Simulation summary

With r2SCAN+rVV10, we obtain for Ni_4 on clean Si(100)-p(2×2) with buckled dimers (lowest-energy 3D or upright configuration) (remark: may include a change of the surface itself; an atom lies within the surface; the lowest form lies wholly beneath the top layer) a d_min(Ni-Ni) in the cluster of 2.43 angstrom, a distance to the nearest surface Si atom of 2.14 angstrom, a sum of the Hirshfeld spin moments of the cluster atoms of 0.4 μB and a metal–support adhesion energy of the whole cluster, with the free cluster held in its adsorbed shape (positive if bound) of 12.17 eV.
With HSE06, we obtain for Ti on Zn's site in Zn2SnO4 [P4122] (on the 4a site with 6 O neighbours at a mean 2.13 Å) (remark: a lower state may be missing; a further charge may be stable; this method missed its lab check) a lowest charge state that is stable of 0.00 e.
With PBEsol on r2SCAN geometries, we obtain for vanadium diffusion via vacancies in tantalum nitride (TaN) [P-62m] (Ta-site substitutional–vacancy pair, vacancy also on the Ta site) (remark: the same calculation in r2SCAN missed its lab check; may not be converged with the cell's size) an Ea for diffusion at constant cv of 4.05 eV.
Calculations on a polar o-phase (Pca21) Hf0.5Zr0.5O2 (100) film with 6 layers of metal ions and vacuum on both sides (polarization along c, Hf and Zr in alternating planes, 1×2 cell, clean surfaces, 2 Sc substituting for Hf and 1 O vacancy per 51 Å² cell, dopants in the central layers) with r2SCAN+rVV10 (remark: not checked against measurements; the doped film is only metastable; the k-mesh can miss a band edge) yield an ionisation potential at the surface with the higher vacuum level before doping of 7.58 eV, an ionisation energy at the face with the lower vacuum level before doping of 7.63 eV, an electron affinity at the face with the higher vacuum level before doping of 3.58 eV, a χ at the face whose vacuum level was lower before doping of 3.63 eV and a theoretical band gap (counting any surface states) of 4.00 eV.
With r2SCAN ΔSCF on r2SCAN+rVV10 geometries, we obtain for an N atom (in CH5InN; bonded to 2 H and In; accepting an H bond from O) of the adsorbed product of the step O-InMe2* + NH3 → O-InMe(NH2)* + CH4 (earlier: InMe3 binds at O-H and loses Me as CH4) on silanol-terminated SiO2 (α-cristobalite, (101) face) with 4.9 single ≡Si–OH sites per nm² (at a coverage of 0.61/nm²) (remark: its lab check passed, but had no case like this; the product may have lower forms) a N 1s core ionization energy (relative to the vacuum level of the surface with no adsorbate, calibrated using one experimental peak) of 404.34 eV.
With r2SCAN+rVV10, we obtain for one Ar atom in amorphous MgSiO3 (at one cell's bottleneck, in a ring of 3 Mg, 3 Si and 6 O atoms, centred 2.03 Å from the nearest atom of the undisturbed glass, closest contact Ar to O 2.45 Å) (remark: a learned potential made the glass; bonds of the glass change; one of the path's saddles is unconfirmed, so the barrier may be too low; a lower path may be missing) a jump length across the barrier of 5.6 angstrom, a Δr_max of the glass atoms (initial to final state of the jump) of 1.2 angstrom, an energy barrier for that single jump from its higher-energy side at coarser settings of 1.08 eV and a barrier height of that single hop above the lower of its two minima, at coarser numerical settings of 2.68 eV.
With r2SCAN+rVV10 on rescaled rev-vdW-DF2 geometries, we obtain for Ir in place of one Cu atom 1.2 Å below the Cu(110) surface (remark: the same calculation in rev-vdW-DF2 missed its lab check on pure metals) a ΔE_sub (Ir from Ir(s), Cu to Cu(s)) of 0.24 eV and a solute segregation energy (zero at the corresponding site 3.7 Å deep, negative where this site is more stable) of 0.06 eV.
With PBEsol, we obtain for polar orthorhombic (Pca21) ZrO2 with Y on 12.5% of the cation sites and compensating vacancies on 3.12% of the O sites (coherently strained (001) film, -2% biaxial, disorder represented by one Zr28Y4O62 quasirandom cell, single ferroelectric domain, 1-axis long, 3-axis parallel to the fluorite-referenced polarization) (remark: not checked against measurements; a more distorted form of the stress-free polar phase is lower; linear only in small strains; functionals disagree widely) a piezoelectric stress coefficient e33 of 0.70 C m⁻².
Calculations on Ir interstitial migration in tantalum (Ta) [Im-3m] with PBEsol on r2SCAN geometries (remark: not checked against measurements; activation energies built on it missed their lab check) yield a migration energy for three-dimensional diffusion of 0.10 eV.
Calculations on Mg on Si's site in 4H-SiC [P63mc] (4H polytype, charge -1, spin 1/2, on the quasi-cubic site of Si, about Cs symmetry, nucleus: C with 4 Si at 1.87 to 1.90 Å, 6.4 Å from the atom with the most spin, mean of 2 alike) with r2SCAN on HSE06 geometries yield an integrated spin magnetization in the atom's Voronoi volume of 0.025 electrons.
With HISS, we obtain for H interstitial close to the Ge(001)/Al2O3 interface (interface 2 (lower (001) face of Ge, against Al2O3), 7.0 Å into the Ge, coordinated by 2 Ge in charge state +1 and by 1 Ge in charge state -1) (remark: one site in one model; a metastable level in HSE06; the same calculation in HSE06 missed its lab check) a thermodynamic transition level ε(+1/0) relative to the Ge valence band maximum of 0.75 eV and a thermodynamic transition level ε(0/-1) relative to the Ge valence band maximum of 0.34 eV.
Calculations on the reaction Mg* + 2 HCl(g) + NMe3(g) → Mg vacancy holding 2 H + MgCl2(NMe3)(g) at a top Mg atom (originally bonded to 5 O) on clean MgO(100) (in-plane supercell area: 1.41 nm2) with rev-vdW-DF2//r2SCAN+rVV10 (remark: not checked against measurements) yield an overall reaction energy per removed atom of -0.24 eV.